Calculated properties

formula & space group & case & method & remark & result \\
\hline
monoclinic ZrO2 & - & substitutional nitrogen on the oxygen site neighboring substitutional lanthanum on the zirconium site & DFT-r2SCAN & - & lowest energy found relative to the nearest pair (charge -2, 4.63 Å apart) -0.18 eV; lowest energy found relative to the nearest pair (charge -2, 4.94 Å apart) -0.25 eV \\
monoclinic PtGe2Te2Se2 & C2/m & - & r²SCAN+rVV10 & - & layer electron affinity 4.68 eV; layer thickness between outermost nuclei 6.25 Å; layer spacing in the crystal 8.10 Å; shortest contact between layers 3.64 Å \\
alpha-quartz SiO2 & P3221 & C on Si's site next to S on O's site & PBE0 & C_Si–S_O can rearrange into a lower defect & transition level above valence band (+1/0) 2.40 eV; transition level above valence band (0/-1) 7.63 eV \\
wolframite-type MgMoO4 & P2/c & interstitial O & r²SCAN with HSE06 band edges & - & transition level above valence band (+2/+1) 1.12 eV; transition level below conduction band (+2/+1) 2.82 eV; transition level above valence band (+1/0) 1.56 eV; transition level below conduction band (+1/0) 2.39 eV; transition level above valence band (0/-2) 3.25 eV; transition level below conduction band (0/-2) 0.69 eV \\
monoclinic HfO2 & P21/c & Ca on Hf's site next to interstitial Li & DFT-HSE06 & the host may rearrange around Ca_Hf–Li_i(+1) & transition level above valence band (+1/-1) 0.91 eV; transition level below conduction band (+1/-1) 4.78 eV \\
orthorhombic Ba2ZnBi2 intermetallic & Ibam & substitutional lithium on the zinc site, growth conditions most conducive to defect formation & r²SCAN+rVV10 with HSE06 band edges & - & formation energy with Fermi level in mid gap -0.10 eV \\
triclinic Ba4La3F17 (barium lanthanum fluoride) & P1 & lanthanum self-interstitial & r²SCAN with HSE06 band edges & - & unpaired electrons (charge +3) 0.00; unpaired electrons (charge +2) 1; unpaired electrons (charge +1) 2 \\
orthorhombic SrZnO2 (strontium zinc oxide) & Pnma & (102) surface plane, O-terminated, with ZnO, Zn and O beneath, from the bulk band edges & DFT-r2SCAN & - & ionization energy 5.59 eV \\
defect chalcopyrite Al2CdTe4 & - & substitutional lithium on the cadmium site & r²SCAN+rVV10 with HSE06 band edges & further charges may be stable & emission width at 300 K (electron capture at charge 0) 0.30 eV \\
orthorhombic CaZnO2 (calcium zinc oxide) & Pna21 & (010) surface plane, O-terminated, with CaZn, O and CaZnO beneath, from the bulk band edges & DFT-r2SCAN & - & electron affinity 2.19 eV \\
Ca8AsP3I4 & R-3m & Ca vacancy, site 6c at 0 0 0.27 & r²SCAN+rVV10 with HSE06 band edges & - & unpaired electrons (charge -1) 1; unpaired electrons (charge -2) 0.00 \\
wurtzite AlN & - & Be_i migration, q=+2 & DFT-HSE06 & The lowest form's or the saddle's largest moves, in the smaller cell and then in HSE06, add up to over 0.8 Å, so HSE06's value is less sure & migration barrier (within the (0 0 1) plane) 0.92 eV \\
Sr6GeO8 & Fm-3m & (100) surface, ending in Sr2GeO4 over O, from the bulk band edges & DFT-r2SCAN & - & electron affinity 2.02 eV \\
cubic Cu2O (copper oxide) & Pn-3m & copper self-interstitial, growth conditions most conducive to defect formation & r²SCAN with HSE06 band edges & - & formation energy with Fermi level in mid gap 1.92 eV \\
monoclinic K3Al2As3 (potassium aluminum arsenide) & P21/m & substitutional magnesium on the aluminum site & r²SCAN+rVV10 with HSE06 band edges & further charges may be stable & unpaired electrons (charge 0) 1; unpaired electrons (charge -1) 0.00 \\
B2 PdZr (100) & Pm-3m & terminated by half a layer of Pd, with Zr beneath & DFT-r2SCAN & - & surface energy 1.68 J/m2 \\
monoclinic FeNi2 intermetallic & C2/m & (001) surface plane, Ni-terminated, with Fe beneath & DFT-r2SCAN & - & work function 4.28 eV \\
CuAlTeS & I212121 & (110) surface, ending in CuAlTe2 over CuAlS2, from the bulk band edges & DFT-HSE06 & - & ionization energy 5.83 eV \\
tetragonal BaMn2Sn2 intermetallic & I4/mmm & (103) surface plane, Mn-terminated, with Sn beneath & DFT-r2SCAN & - & surface energy 0.70 J/m2 \\
rhombohedral Ba4IrO6 (barium iridium oxide) & R-3c & (02-21) surface plane, terminated by half a layer of Ba2Ir, with O beneath & DFT-r2SCAN & - & moment within spheres of topmost atoms (Ir) 0.00 μB \\
TlTaS3 & Pnma & Tl on S's site, site 4c at 0.31 0.25 0.5 & r²SCAN with HSE06 band edges & further charges may be stable & zero phonon line (hole capture at charge +2) 0.64 eV; relaxation energy (hole capture at charge +2) 0.41 eV; mean phonon energy (hole capture at charge +2) 23 meV; lower bound on the Huang Rhys factor (hole capture at charge +2) 18.1; classical barrier to nonradiative capture (hole capture at charge +2) 0.03 eV \\
monoclinic CaZn3O4 (calcium zinc oxide) & Cm & calcium vacancy, growth conditions most conducive to defect formation & r²SCAN with HSE06 band edges & further charges may be stable & formation energy with Fermi level at valence band top (charge -2) 6.65 eV \\
MgCu2-type Al2Tb (110) & - & terminated by half a layer of Al, with TbAl beneath & DFT-r2SCAN & - & outer atoms move out from slab middle (Al) -0.20 Å \\
triclinic Sr3Ga4O9 (strontium gallium oxide) & P-1 & gallium-on-strontium antisite, atomic position 2i: 0.31, 0.21, 0.46 & DFT-HSE06 & - & transition level above valence band (+1/-1) 3.82 eV; transition level below conduction band (+1/-1) 0.86 eV \\
delafossite AgYbO2 (01-12) & - & O-terminated, with YbAg beneath, from the bulk band edges & DFT-r2SCAN & - & electron affinity 4.44 eV \\
Bi2Te1.467Se1.533 & R-3m & random alloy & DFT-HSE06 & - & calculated band gap 0.73 eV \\
kappa-Al2O3 & - & substitutional carbon on the oxygen site, on the 4a site, fractional coordinates 0.02, 0.82, 0.13 & r²SCAN with HSE06 band edges & - & unpaired electrons (charge +4) 0.00; unpaired electrons (charge +3) 1; unpaired electrons (charge +2) 2; unpaired electrons (charge +1) 1; unpaired electrons (charge 0) 0.00; unpaired electrons (charge -1) 1 \\
monoclinic SrLaBi2S6 (strontium lanthanum bismuth sulfide) & P21/c & (010) surface plane, S-terminated, with S (out of BiS), Bi (out of BiS) and S beneath, from the bulk band edges & r²SCAN+rVV10 & - & electron affinity 3.97 eV \\
cubic PbTe (lead telluride) & Pm-3m & (211) surface plane, PbTe-terminated, with PbTe beneath & r²SCAN+rVV10 & - & tensile surface stress averaged over directions 0.0 N/m \\
KScO2 & R-3m & Sc vacancy & r²SCAN with HSE06 band edges & - & transition level above valence band (-2/-3) 2.12 eV; transition level below conduction band (-2/-3) 3.25 eV \\
orthorhombic CuLa3O2S3 & Pnma & substitutional cobalt on the copper site, growth conditions most conducive to defect formation & r²SCAN with HSE06 band edges & further charges may be stable & formation energy with Fermi level in mid gap 0.30 eV \\
monoclinic ordered Hg0.5Cd0.5O & C2/m & cadmium self-interstitial & DFT-HSE06 & further charges may be stable; The perfect crystal gains by a distortion that a defect or a carrier set off in the larger supercell, so it is probably unstable at 0 K, and these numbers are for the undistorted form & transition level above valence band (+2/+1) 1.27 eV; transition level below conduction band (+2/+1) 0.71 eV; transition level above valence band (+1/0) 1.42 eV; transition level below conduction band (+1/0) 0.56 eV \\